Computed values

Within LAK ΔSCF on r2SCAN geometries, a Ga atom (neighbours O at 1.85, 1.89, 1.97 and 2.20 Å; H at 1.71 Å; nearest metal Ga at 2.82 Å; 1.71 Å from the defect) at an O vacancy holding one H (charge +1; as H on metal; the missing O was bonded to 1 In, 1 Ga and 1 Zn; nearest metals Zn at 1.7 Å, Ga at 2.0 Å, In at 2.6 Å, Ga at 3.1 Å and Ga at 3.2 Å) in amorphous In-Ga-Zn oxide (In:Ga:Zn = 1:3:2) (remark: not checked against measurements; a learned potential made the glass; without the cell's charged background, about 0.2 eV higher per unit of positive charge) is found to have an EB(Ga 2p) − ⟨EB(Ga 2p, defect-free film)⟩ of 0.43 eV. A Ga atom (with a share of the trapped electrons; neighbours O at 1.91, 1.93 and 1.95 Å; nearest metal Ga at 2.45 Å; 1.14 Å from the defect) at an O vacancy holding one H (charge -1; as H on metal; the missing O was bonded to 3 Ga; nearest metals Ga at 1.1 Å, Ga at 1.6 Å, Ga at 2.5 Å, Ga at 3.1 Å and Ga at 3.4 Å) in amorphous Ga2O3 was studied in HSE06 ΔSCF on r2SCAN geometries (remark: not checked against measurements; a learned potential made the glass; metals trap two of the electrons, and in HSE06 such forms are almost never as stable as charge +1; without the cell's charged background, about 0.2 eV higher per unit of positive charge), where its EB(Ga 2p) − ⟨EB(Ga 2p, defect-free film)⟩ equals -0.12 eV. Sc_Ga in InGaZnO4 in P2/m, no. 10 (Ga and Zn ordered in rows, charge 0, atom: Ga with 5 O at 1.87 to 2.18 Å, 3.3 Å from the defect) was studied in HSE06 ΔSCF on r2SCAN geometries (remark: such values missed their lab check, which had only other elements), where its Ga 2p XPS chemical shift relative to the defect-free host equals -0.07 eV. Within HSE06 ΔSCF on r2SCAN geometries, a Ga atom (neighbours O at 1.81, 1.84, 1.86 and 1.86 Å; nearest metal In at 3.04 Å) in In-Ga-Zn oxide (amorphous, 4:2:3 metal atomic ratio) (defect-free quenched configuration #2) (remark: not checked against measurements; a learned potential made the glass) is found to have an EB(Ga 2p) − ⟨EB(Ga 2p, defect-free film)⟩ of 0.05 eV. The nearest metal to an H on metal at an O vacancy holding one H (charge +1) in amorphous In-Ga oxide (In:Ga = 1:1) was studied in HSE06 ΔSCF on r2SCAN geometries (remark: not checked against measurements; a learned potential made the glass; without the cell's charged background, about 0.2 eV higher per unit of positive charge; some sites include a lasting rearrangement of the glass), where its mean shift in Ga 2p core-electron binding energy (ΔCEBE) across 8 sites where the atom is gallium, measured from that element's average in the defect-free film equals 0.04 eV, its Ga 2p binding energy minus its mean value in the defect-free film (minimum over 8 Ga sites) equals -0.29 eV, its Eb(Ga 2p, highest of 8 Ga sites) − Eb(Ga 2p, defect-free film mean) equals 0.30 eV, its relative Ga 2p binding energy (Ga mean in the defect-free film set to zero), mean across the 4 sites with 3 O + 1 H coordination equals 0.00 eV, its relative Ga 2p binding energy (Ga mean in the defect-free film set to zero), mean across the 4 sites with 4 O + 1 H coordination equals 0.07 eV and its mean shift in In 3d core-electron binding energy (ΔCEBE) across 4 sites where the atom is indium, measured from that element's average in the defect-free film equals 0.09 eV. Within HSE06 ΔSCF on r2SCAN geometries, a Ga atom (neighbours O at 1.85, 1.89, 1.92, 1.95 and 2.28 Å; nearest metal Zn at 3.05 Å) in In-Ga-Zn oxide (amorphous, 2:1:1 metal atomic ratio) (defect-free quenched configuration #4) (remark: not checked against measurements; a learned potential made the glass) is found to have an EB(Ga 2p) − ⟨EB(Ga 2p, defect-free film)⟩ of 0.19 eV. Within r2SCAN ΔSCF, a Ga atom (with a share of the trapped electrons; neighbours O at 1.90, 1.98 and 1.98 Å; nearest metal Ga at 2.58 Å; 1.62 Å from the defect) at an O vacancy (charge 0; the missing O was bonded to 2 Ga and 1 Zn; nearest metals Ga at 1.6 Å, Ga at 1.8 Å, Zn at 2.5 Å, Ga at 3.0 Å and Ga at 3.3 Å) in gallium zinc oxide (amorphous, 5 Ga per 1 Zn) (remark: not checked against measurements; a learned potential made the glass) is found to have an EB(Ga 2p) − ⟨EB(Ga 2p, defect-free film)⟩ of -0.20 eV. A Ga atom (neighbours O at 1.84, 1.85 and 1.92 Å; H at 1.58 Å; nearest metal Zn at 3.00 Å; 1.58 Å from the defect) at interstitial H (charge -1; as H on metal; nearest metals Ga at 1.6 Å, Zn at 2.1 Å, Ga at 2.7 Å, Ga at 3.1 Å and Ga at 3.2 Å) in In-Ga-Zn oxide (amorphous, 1:2:1 metal atomic ratio) was studied in LAK ΔSCF on r2SCAN geometries (remark: not checked against measurements; a learned potential made the glass; usually not the lowest form at this charge; includes a lasting rearrangement of the glass; without the cell's charged background, about 0.2 eV higher per unit of positive charge), where its EB(Ga 2p) − ⟨EB(Ga 2p, defect-free film)⟩ equals -0.61 eV. C_As in zinc blende GaAs (charge -1, atom: Ga with 1 C at 2.05 Å and 3 As at 2.52 Å, 2.0 Å from the defect) was studied in r2SCAN ΔSCF (remark: such values missed their lab check, which had only other elements; one k-point can split like atoms by about 0.3 eV), where its Ga 2p XPS chemical shift relative to the defect-free host equals -0.32 eV, its Ga 2p initial-state CLS vs. defect-free bulk equals -0.40 eV and its core-hole screening component of the gallium 2p XPS chemical shift vs. the defect-free crystal equals 0.08 eV. A Ga atom (neighbours O at 1.87, 1.97, 2.03 and 2.10 Å; H at 1.55 Å; nearest metal Ga at 2.78 Å; 1.55 Å from the defect) at interstitial H (charge -1; as H on metal; nearest metals Ga at 1.5 Å, Ga at 2.2 Å, Ga at 2.8 Å, Ga at 3.1 Å and Ga at 3.7 Å) in indium gallium oxide (amorphous, 1 In per 2 Ga) was studied in r2SCAN ΔSCF (remark: not checked against measurements; a learned potential made the glass; usually not the lowest form at this charge; includes a lasting rearrangement of the glass; without the cell's charged background, about 0.2 eV higher per unit of positive charge), where its EB(Ga 2p) − ⟨EB(Ga 2p, defect-free film)⟩ equals -0.53 eV. Within PBEsol ΔSCF on r2SCAN geometries, the (As_N–H_i) defect complex in wurtzite GaN (charge -1, atom: Ga with 1 H at 1.61 Å, 3 N at 1.99 to 2.00 Å and 1 As at 2.30 Å, 1.6 Å from the defect) (remark: such values missed their lab check, which had only other elements) is found to have a Ga 2p XPS chemical shift relative to the defect-free host of -1.06 eV. A Ga atom (neighbours O at 1.82, 1.85, 1.85 and 1.86 Å; nearest metal Ga at 2.90 Å; 2.41 Å from the defect) at interstitial H (charge +1; as a hydroxyl; nearest metals Ga at 2.4 Å, Zn at 2.5 Å, Ga at 3.1 Å, In at 3.2 Å and Zn at 3.7 Å) in amorphous In-Ga-Zn oxide (In:Ga:Zn = 3:2:1) was studied in r2SCAN ΔSCF (remark: not checked against measurements; a learned potential made the glass; without the cell's charged background, about 0.2 eV higher per unit of positive charge), where its EB(Ga 2p) − ⟨EB(Ga 2p, defect-free film)⟩ equals 0.39 eV. Within HSE06 ΔSCF, a Ga atom (bonded to 3 O at 1.87 to 1.94 Å and 1 In at 2.70 Å; 1.7 Å from the defect's centre; 6.8 Å into the amorphous InGaZnO4 from the interface) at an O vacancy (charge 0; 5.2 Å into the amorphous InGaZnO4 from the interface) in a stack of bilayer of a-HfO2 on top of a-InGaZnO4 (remark: atoms' shifts narrowly missed their lab check; one small model of the interface) is found to have a Ga 2p core-level shift relative to the same atom in the defect-free structure of -0.50 eV. A Ga atom (neighbours O at 1.80, 1.88, 1.88 and 1.90 Å; nearest metal Zn at 3.04 Å) in amorphous Ga-Zn oxide (Ga:Zn = 2:1) (defect-free, quenched sample 2) was studied in r2SCAN ΔSCF (remark: not checked against measurements; a learned potential made the glass), where its EB(Ga 2p) − ⟨EB(Ga 2p, defect-free film)⟩ equals -0.20 eV.